DFT results

BaMg3In9 (space group C2/m) was studied in r2SCAN meta-GGA, where its volume equals 26 Å³/atom.

Within r²SCAN+rVV10, Pm₄TlTe₃ (space group Cmmm) (remark: 97% if the elements aren't told apart) is found to have a share of the equilibrium shape on its main form of face of 67 %.

Within r2SCAN meta-GGA, η-Ni₃Ti is found to have a bulk modulus of 214 GPa.

Fe3Pt4Cu (space group P4/mmm) was studied in r2SCAN meta-GGA, where its bulk modulus equals 216 GPa.

RhBO₃ (space group R3̄c) (element: B) was studied in r²SCAN, initial state alone, where its mean initial-state estimate of the B 1s binding energy equals 187.94 eV and its range of the initial-state estimates of B 1s over the sites equals 0.00 eV.

Within r2SCAN meta-GGA, Ca₂AsBr (space group R3̄m) is found to have a computed band gap of 1.8 eV.

Al₄ZnNi (space group I4₁/amd) was studied in r²SCAN, from the Fermi surface, where its mean plasma frequency equals 6.76 eV.

The (110) surface of Mg4Cd11ZnTe16 (space group I-42m) was studied in r2SCAN meta-GGA, where its surface energy equals 0.3 J/m2.

Within r2SCAN meta-GGA, BiMg2O2(AsO4) (space group Cmcm) is found to have a density of 5.45 g/cm³, an energy above competing phases of 13 meV/atom and a cohesive energy of 4.62 eV/atom.

A (011̄2)-oriented surface of AlMg₂Tm₃ (space group P3̄m1) was studied in r2SCAN meta-GGA, where its work function equals 3.8 eV.

Cr₅W₄ (space group I4/mmm) was studied in r2SCAN meta-GGA, where its energy of formation equals 0.2 eV/atom.

Within HSE06+D3, chalcopyrite InAgS₂ is found to have an energy of formation of -0.5 eV/atom.

Within r²SCAN+rVV10, AuZr (space group P4/mmm) is found to have an energy of formation of -0.5 eV/atom.

Within r2SCAN meta-GGA, a (111)-oriented surface of ordered AgCuAl₂Te₃.₇₅Se₀.₂₅ (space group P1) is found to have a surface energy of 0.4 J/m2.

MnAg₂₄P₂₄S₂₃ (space group P1) was studied in r2SCAN meta-GGA, where its density equals 4.58 g/cm³, its energy above competing phases equals 79 meV/atom and its cohesive energy equals 3.21 eV/atom.

A (201̄)-oriented surface of monoclinic GeP (space group C2/m) was studied in r²SCAN+D4, where its surface energy equals 0.1 J/m2.

Within r2SCAN meta-GGA, Pt₅RbGe₂ (space group Immm) is found to have a bulk modulus of 123 GPa.

Within r2SCAN meta-GGA, a (213̄1)-oriented surface of Sn₁₅HfS₃₂ (space group R3̄m) (remark: may be polar) is found to have a surface energy of 0.5 J/m2.

Within r²SCAN+rVV10, ordered Cd₀.₅Zn₀.₅Te₀.₂₅Se₀.₇₅ (space group C2) is found to have a volume of 27 Å³/atom.

Experiment gives ZnF2 (P42/mnm) a formation enthalpy of -764.4 kJ/mol (298 K, fluorine bomb calorimetry). rutile ZnF2 (space group P42/mnm) was studied in r²SCAN+rVV10, where its energy of formation equals -2.6 eV/atom.

Within r²SCAN+D4, AgTa2F12 (space group P-1) (remark: the magnetic order is undecided) is found to have a net moment of 0.1 μB/atom.

Within DFT (PBEsol), SnLa₂Sb (space group Cmcm) is found to have a density of 6.63 g/cm³, an energy above competing phases of 13 meV/atom and a states at Fermi level of 0.48 per eV per atom.

A (0001)-oriented surface of ZnCuBa₂ (space group P6₃/mmc) was studied in r2SCAN meta-GGA, where its adsorption energy of whole N2 in r2SCAN equals -0.48 eV.

Within the study of doping limits (r²SCAN, against HSE06's band edges), ordered Cd₀.₂Zn₀.₈Se (space group I4̄m2) is found to have a n-type doping limit below the conduction-band bottom of -0.22 eV, a p-type doping limit above the valence-band top of -0.37 eV and a higher doping limit of -0.22 eV.